Calculated properties

clean (100)-oriented TiN surface, reaction [C4H7O2]* + MoO2Cl2 → Cl* + [C4H7O2]MoO2Cl* at a full inhibitor layer of butanoic acid (bound by nPrCOOH → C4H7O2* + ½ H2; 5.6 per nm²), less one molecule per cell,, 1.78 nm² cell, gas at 10 Pa; transition-state theory on r2SCAN+rVV10 (remark: not checked against measurements; from a constrained structure, not a true saddle; in the adsorbed product the ligand only bridges to the surface; no saddle was found; the adsorbed precursor is ionized, so this holds only at about one per cell; the product can fall back, so it assumes a further step that takes 1 s; with estimated vibrations); log10 of the net rate per site in s⁻¹, ignoring competing reactions (250 °C): 4.2; log10 of the net rate per site in s⁻¹, ignoring competing reactions (400 °C): 0.8; log10 of the net rate per site in s⁻¹, ignoring competing reactions (550 °C): -2.1
(101) face of α-cristobalite (SiO₂) bearing 4.9 single silanol groups per square nanometer, reaction Mo(CO)6 → Mo(CO)5* + CO, 1.63 nm² cell, gas at 10 Pa; transition-state theory on rev-vdW-DF2//r2SCAN+rVV10 (remark: this method missed its lab check on sticking probabilities); log10 of the net rate per site in s⁻¹, ignoring competing reactions (150 °C): -11.3; log10 of the net rate per site in s⁻¹, ignoring competing reactions (250 °C): -9.1; log10 of the net rate per site in s⁻¹, ignoring competing reactions (350 °C): -7.6; log10 of the net rate per site in s⁻¹, ignoring competing reactions (450 °C): -6.5
hydroxylated wurtzite ZnO(0001) (5.6 bridging OH/nm²), HfCl4 adsorbed on a full inhibitor layer of (dimethylamino)trimethylsilane (bound by SiMe3(NMe2) + H* → SiC3H9* + C2H7N; 2.8 per nm²), 1.44 nm² cell, gas at 10 Pa; transition-state theory on rev-vdW-DF2//r2SCAN+rVV10 (remark: not checked against measurements; it binds more strongly between the inhibitors; rates may be too high at low temperature; the polar slab has an unscreened field; with estimated vibrations); log10 of the equilibrium fractional coverage by the intact molecule, ignoring reactions (250 °C): -10.7
bare Ir(111) slab, MoCl5 adsorbed on a full inhibitor layer of (dimethylamino)trimethylsilane (bound by SiMe3(NMe2) → SiC5H14N* + ½ H2; 1.9 per nm²), less one molecule per cell,, 1.59 nm² cell, gas at 10 Pa; transition-state theory on optB88-vdW//r2SCAN+rVV10 (remark: not checked against measurements; with estimated vibrations); log10 of the equilibrium fractional coverage by the intact molecule, ignoring reactions (400 °C): 0.0
bare Ru(0001) slab, reaction imidazole → N2C3H3* + H* (by N-H scission), 1.01 nm² cell; r2SCAN+rVV10; N-H distance at the transition state (a bond that the reaction breaks): 1.41 Å; lower bound on the transition state's imaginary frequency: 1300 cm-1
bare Mo(110) slab, MoF6 adsorbed on a full inhibitor layer of (dimethylamino)trimethylsilane (bound by SiMe3(NMe2) → SiC5H14N* + ½ H2; 2.0 per nm²), less one molecule per cell,, 1.54 nm² cell; transition-state theory on optB88-vdW//r2SCAN+rVV10 (remark: not checked against measurements; with estimated vibrations); Arrhenius activation energy of molecular desorption (400 °C): 3.38 eV; log10 of the rate constant of molecular desorption in s⁻¹ (250 °C): -16.4; log10 of the rate constant of molecular desorption in s⁻¹ (400 °C): -9.1; log10 of the rate constant of molecular desorption in s⁻¹ (550 °C): -4.5
bare Cu(111) slab, reaction TiI4 → TiI3* + I*, 0.88 nm² cell, gas at 10 Pa; transition-state theory on rev-vdW-DF2//r2SCAN+rVV10 (remark: this method missed its lab check on sticking probabilities; the product can fall back, so it assumes a further step that takes 1 s); log10 of the net rate per site in s⁻¹, ignoring competing reactions (150 °C): 0.8; log10 of the net rate per site in s⁻¹, ignoring competing reactions (250 °C): 0.7; log10 of the net rate per site in s⁻¹, ignoring competing reactions (350 °C): 0.6; log10 of the net rate per site in s⁻¹, ignoring competing reactions (450 °C): 0.6
native cobalt oxide, modelled as wurtzite CoO(0001) with 5.7 bridging OH/nm², reaction MoO2Cl2 → MoO2Cl* + Cl* at a full inhibitor layer of butanethiol (bound by BuSH + OH* → C4H9S* + H2O; 5.7 per nm²), less one molecule per cell,, 1.40 nm² cell, gas at 10 Pa; transition-state theory on optB88-vdW//r2SCAN+rVV10 (remark: not checked against measurements; from a constrained structure, not a true saddle; the top may be a constrained point on the way into the layer; this method nearly closes the oxide's gap; with estimated vibrations); log10 of the rate constant of the reaction from the adsorbed state in s⁻¹ (400 °C): 9.2
amorphous HfO₂ with 6.7×10¹⁴ OH/cm², bis(cyclopentadienyl)cobalt adsorbed, 1.19 nm² cell; r2SCAN+rVV10 (remark: not checked against measurements; one patch of a glass that a learned potential made); molecular adsorption energy (negative if bound): -1.05 eV
H-capped germanium (100)-(2×1) surface, one H on each atom of the dimers, MoOCl4 adsorbed, 1.28 nm² cell; rev-vdW-DF2//r2SCAN+rVV10 (remark: not checked against measurements; an electron probably moves on adsorption); molecular adsorption energy (negative if bound): -0.92 eV
β-Si₃N₄(0001) slab with coverages of 6.0 nm⁻² for Si-H and 6.0 nm⁻² for NH, reaction Si-H* + Ru(tmm)(CO)3 → Si-Ru(CO)3(tmm·H)* (Ru(tmm)(CO)3 = tricarbonyl(trimethylenemethane)ruthenium), 1.50 nm² cell, gas at 10 Pa; transition-state theory on optB88-vdW//r2SCAN+rVV10 (remark: r2SCAN+rVV10 missed its lab check on sticking probabilities; from a constrained structure, not a true saddle; the product can fall back, so it assumes a further step that takes 1 s; with estimated vibrations); log10 of the net rate per site in s⁻¹, ignoring competing reactions (150 °C): -17.6; log10 of the net rate per site in s⁻¹, ignoring competing reactions (250 °C): -17.0; log10 of the net rate per site in s⁻¹, ignoring competing reactions (350 °C): -16.6; log10 of the net rate per site in s⁻¹, ignoring competing reactions (450 °C): -16.3
Si(100)-(2×1), with one H on each dimer atom, carrying the product of MoOCl4 → MoOCl3* + Cl* (opening one of the surface's Si-Si bonds), H2 adsorbed, 1.18 nm² cell; HSE06-D3(BJ)//r2SCAN+rVV10 (remark: not checked against measurements; the precursor's own reaction is doubtful); molecular adsorption energy (negative if bound): -0.08 eV